Computed values

According to PBEsol, monoclinic ordered CsNa0.5Li0.5ZnO2 in Cm, monoclinic has a heat of formation of -1.41 eV atom⁻¹.
At the r²SCAN level, BaZn2InSn in I-4m2 shows a heat of formation of -0.43 eV atom⁻¹.
According to vdW-DF3-opt1, orthorhombic Mg2AuIn in Cmmm, orthorhombic has a heat of formation of -0.32 eV atom⁻¹.
According to RPA@r2SCAN, Zr2PdSi2 in Immm has a heat of formation of -0.93 eV atom⁻¹.
At the LDA level, tetragonal LiInO2 in I41/amd, tetragonal (remark: doubtful: it includes the strain energy of another functional's geometry) shows a heat of formation of -2.00 eV atom⁻¹.
At the PBEsol level, tetragonal W3TaGeSi7 in P4mm, tetragonal shows a heat of formation of -0.42 eV atom⁻¹.
According to LDA, tetragonal NaInGa2S4 in I4/m, tetragonal has a heat of formation of -0.79 eV atom⁻¹.
At the LDA level, monoclinic Pb4O2SBr2 in C2/m, monoclinic (remark: doubtful: it includes the strain energy of another functional's geometry) shows a heat of formation of -1.13 eV atom⁻¹.